First-principles data

| crystal | space group | case | functional | bulk modulus [GPa] |
|---|---|---|---|---|
| Al5PAs3Sb | C222 | C2 order with 40% unlike pairs | MACE-MPA-0 (machine-learned potential) | 77 |
| rhombohedral ordered Sc₀.₂In₀.₄Ga₀.₄N | R3m | - | PET-OMat-S (machine-learned potential) | 135 |
| monoclinic LiC₂O₂ | C2/m | - | MACE-MPA-0 (machine-learned potential) | 47 |
| monoclinic Ni₃Pt₂Co₂ | Cm | - | EAM (force field) | 202 |